r2SCAN+rVV10 run on ZrO2 with the monoclinic P21/c structure and dual cation substitution by Mg (6.25%) and W (6.25%), relaxed lattice parameters and positions (zero stress), one Zr28Mg2W2O64 SQS, no configurational averaging finished: effective CN of O = 3.3, mean O bond length = 2.121 Å
r2SCAN+rVV10 run on vacancy-compensated Ba-doped Hf0.5Zr0.5O2 in the antipolar Pbca structure, 3.12% Ba on cation sites, 1.56% V_O on O sites, in-plane cell vectors of the polar phase's (111) plane scaled by +1% biaxial strain, own orientation of lowest energy, one special quasi-random Zr16Hf15BaO63 cell finished: effective CN of O = 3.3, mean O bond length = 2.145 Å
r2SCAN+rVV10 run on antipolar orthorhombic (Pbca) ZrO2 with Sr on 6.25% of the cation sites and Ta on 12.5% of the cation sites, stress-free, one quasi-random Zr26Ta4Sr2O64 cell finished: effective CN of O = 3.3, mean O bond length = 2.133 Å
r2SCAN+rVV10 run on non-polar orthorhombic (Pbcn) Hf0.5Zr0.5O2 with Sc on 6.25% of the cation sites and Cl on 3.12% of the anion sites, stress-free, one quasi-random Hf15Zr15Sc2O62Cl2 cell finished: effective CN of O = 2.9, mean O bond length = 2.088 Å, effective CN of Cl = 3.2, mean Cl bond length = 2.527 Å